Computed values

[DD-PBE0 on HSE06 geometries] m-HfO2, In-S pair (In_Hf–S_O), charge 0, spin 1/2, on the O site with 3 Hf at a mean 2.08 Å, about C1 symmetry, nucleus: O with 2 Hf at 2.06 to 2.07 Å, 1 In at 2.34 Å and 1 S at 2.36 Å, 2.36 Å from the atom with the most spin (remark: this charge is never the stable one): ¹⁷O A_iso = -62.9 MHz, ¹⁷O dipolar hyperfine coupling T (A∥ = a_iso + 2T) = -58.9 MHz, C_Q(¹⁷O) = -4.98 MHz, spin density integrated over the atom's Voronoi cell = 0.356 electrons
[PBEsol on HSE06 geometries] zircon-type HfSiO4, substitutional La on the Hf site, charge +1, spin 1, about C1 symmetry, nucleus: O with 1 Si at 1.60 Å, 1 Hf at 2.12 Å and 1 La at 2.44 Å, 2.42 Å from the atom with the most spin (remark: the defect's images may have set the spin's place): ¹⁷O A_iso = -1.37 MHz, ¹⁷O dipolar hyperfine coupling T (A∥ = a_iso + 2T) = -8.63 MHz, C_Q(¹⁷O) = 3.46 MHz, spin density integrated over the atom's Voronoi cell = 0.104 electrons
[r2SCAN on HSE06 geometries] zinc-blende SiGe (space group F-43m), P on Ge's site next to interstitial O, an ordered alloy, charge 0, spin 1/2, about Cs symmetry, nucleus: O with 1 P at 1.59 Å and 1 Si at 1.64 Å, part of the defect, 1.59 Å from the atom with the most spin (remark: this charge is never the stable one; probably depends on the cell's size; sensitive to the k-mesh; in a test radical the isotropic part was over 25% off the all-electron value): ¹⁷O A_iso = -34.4 MHz, ¹⁷O dipolar hyperfine coupling T (A∥ = a_iso + 2T) = -0.07 MHz
[r2SCAN on HSE06 geometries] cubic Y2O3 (space group Ia-3), N on O's site next to a vacancy of O, charge 0, spin 1/2, about C1 symmetry, nucleus: O with 4 Y at 2.22 to 2.35 Å, 2.22 Å from the atom with the most spin (remark: in a test radical the isotropic part was over 25% off the all-electron value): ¹⁷O A_iso = -14.9 MHz, ¹⁷O dipolar hyperfine coupling T (A∥ = a_iso + 2T) = -3.60 MHz
[DD-PBE0 on HSE06 geometries] alpha-quartz SiO2, S-vacancy pair (S_O–Vac_Si), charge -1, spin 1/2, about C1 symmetry, nucleus: O with 2 Si at 1.61 to 1.80 Å, part of the defect, 2.74 Å from the atom with the most spin (remark: this charge is never the stable one): ¹⁷O A_iso = 2.08 MHz, ¹⁷O dipolar hyperfine coupling T (A∥ = a_iso + 2T) = -0.62 MHz, C_Q(¹⁷O) = -6.79 MHz, spin density integrated over the atom's Voronoi cell = 0.001 electrons
[PBEsol on HSE06 geometries] β-Ga2O3, substitutional Hg on the Ga site, charge 0, spin 1/2, on the Ga site with 6 O at a mean 2.00 Å, about C1 symmetry, nucleus: O with 2 Ga at 1.82 Å and 1 Hg at 2.10 Å, 2.1 Å from the atom with the most spin: ¹⁷O A_iso = -57.3 MHz, ¹⁷O dipolar hyperfine coupling T (A∥ = a_iso + 2T) = -21.0 MHz, C_Q(¹⁷O) = 8.06 MHz, spin density integrated over the atom's Voronoi cell = 0.132 electrons
[r2SCAN on HSE06 geometries] ZnGaInO4 (space group #10), Li-Zn pair (Li_Zn–Zn_Ga), Ga and Zn ordered in rows, charge -1, spin 1/2, about C1 symmetry, nucleus: O with 1 Li at 1.95 Å and 3 In at 2.12 to 2.14 Å, 2.81 Å from the atom with the most spin (remark: in a test radical the isotropic part was over 25% off the all-electron value): ¹⁷O A_iso = -9.84 MHz, ¹⁷O dipolar hyperfine coupling T (A∥ = a_iso + 2T) = -7.49 MHz
[DD-PBE0 on HSE06 geometries] MgO (space group Fm-3m), Li on Mg's site, charge +1, spin 1, about Cs symmetry, nucleus: O with 6 Mg at 2.08 to 2.14 Å, 2.95 Å from the atom with the most spin, mean of 2 alike (remark: HSE06, which gave the structure, may spread the hole too far): ¹⁷O A_iso = -1.57 MHz, ¹⁷O dipolar hyperfine coupling T (A∥ = a_iso + 2T) = -3.24 MHz, C_Q(¹⁷O) = -0.99 MHz, spin density integrated over the atom's Voronoi cell = 0.035 electrons